Calculated properties

| Compound | Space group | System | Theory | Remark | Result |
|---|---|---|---|---|---|
| V3 W2 | C2/m, No. 12 | - | DFT-r2SCAN | - | bulk modulus 241 GPa |
| Cd2BiPO6 | Cmc21 | - | DFT (LDA) | doubtful | hole mass (harmonic mean over directions) 2.486 m_e |
| Ag4 Cd2 O1 S1 Sn2 Te6 | Cm, No. 8 | - | DFT-r2SCAN | - | density 5.951 g/cm³; mean distance to the nearest neighbour 2.507 Å; lattice constant a 12.44 Å; lattice constant b 8.862 Å; lattice constant c 8.643 Å; β of the conventional cell 90.87 ° |
| Cd3 S5 Se1 Zn3 | P1, No. 1 | on the lattice of Mg3Zn3S5Se | DFT-r2SCAN | - | mean distance to the nearest neighbour 2.353 Å; mean distance from the Cd site to its 4 nearest neighbours 2.514 Å |
| stannite-type CuMn$_2$InSe$_4$ | - | -0.5% uniaxial strain along [110] | DFT-r2SCAN | - | largest spin moment on one atom 4.352 μB; energy relative to the unstrained cell 0.103 meV/atom; uniaxial stress, positive in tension -0.263 GPa |
| Br2 H1 K1 | I4/mcm, No. 140 | +4.5% shear strain between [001] and [100] | PBE0 | - | calculated band gap 6.16 eV |
| ordered Cd$_{0.75}$Mg$_{0.25}$S$_{0.5}$Se$_{0.5}$ | Cmmm, No. 65 | -0.5% uniaxial strain along [010] | M06 | - | calculated smallest direct gap 1.182 eV |
| Fe2 O9 Ru1 Sr3 | P-3m1, No. 164 | +0.5% biaxial strain in the (11-20) plane | DFT-r2SCAN | - | density of states within about 0.4 eV of the Fermi level 0.185 states/eV per atom; spin polarisation near the Fermi level 12.91 %; largest spin moment on one atom 3.626 μB; energy relative to the unstrained cell 0.377 meV/atom; mean in-plane stress, positive in tension 1.447 GPa |
| Pt1 S6 Sn2 | P-3m1, No. 164 | - | vdW-DF-C09 | doubtful: it relaxed to a cell whose proportions differ from the given one's by over 8% | energy of formation -0.67 eV/atom |
| S | I4/mmm, No. 139 | - | r²SCAN+D3(BJ) | - | density of states within about 0.2 eV of the Fermi level 0.314 states/eV per atom; mean Fermi velocity 9.166 10⁵ m/s |
| Ir2 Si2 U1 | P4/nmm, No. 129 | - | AM05 | not the ground state; doubtful: it includes the strain energy of another functional's geometry | energy of formation -0.78 eV/atom |
| Co2Cu3Al3 | Pmmm | - | SOGGA | - | density of states within about 0.2 eV of the Fermi level 0.506 states/eV per atom; spin polarisation near the Fermi level 1.44 %; largest spin moment on one atom 0.346 μB |
| Ga1 Pt2 Pu2 | P4/mbm, No. 127 | - | DFT-HSE06 | not the ground state | net moment 2.02 μB/atom |
| C10H10Cl4N2Pt | C2/m | at 3 GPa | rVV10 | - | lowest optical phonon at the zone centre (negative if imaginary) 61.85 cm⁻¹ |
| C1 Cu1 N1 O1 | Cmcm, No. 63 | at 8 GPa | HSE06+D3 | - | calculated smallest direct gap 3.039 eV; hole mass (harmonic mean over directions) 1.031 m_e |
| CoNiAgSb4 | C2/m | +1% biaxial strain in the (010) plane, other dimensions held | PET-OMat-S (machine-learned potential) | - | energy relative to the unstrained cell 2.338 meV/atom; mean in-plane stress, positive in tension 1.733 GPa |
| alpha-PbO$_2$ | - | at 8 GPa | r²SCAN0 | - | calculated smallest direct gap 1.421 eV |
| ordered Ga$_{0.5}$Al$_{0.5}$Se | P-6m2, No. 187 | - | rev-vdW-DF2 | without LO-TO splitting | top optical phonon 448 cm-1 |
| Br1 O1 Sb1 | P4/nmm, No. 129 | +1.5% biaxial strain in the (001) plane | HSE06+D3 | - | volume 20.5 Å³/atom |
| Ag2 Pd5 S1 | I4mm, No. 107 | - | DFT-r2SCAN | - | elastic constant C33 218.8 GPa; elastic constant C44 28.23 GPa; Poisson's ratio (Hill average) 0.382 |
| Mo5 Ta3 | R32, No. 155 | - | EAM (force field) | - | volume 17.1 Å³/atom |
| F6 K1 Mn1 V1 | P312, No. 149 | - | EV93 | - | net moment 0.78 μB/atom |
| ordered BaNa$_2$SnSe$_{0.5}$S$_{2.5}$Te | Cm, No. 8 | - | M06-SX | - | calculated band gap 3.21 eV |
| Co5 Ir4 Ni1 | P4/mmm, No. 123 | - | DFT-PBEsol | - | volume 11.9 Å³/atom |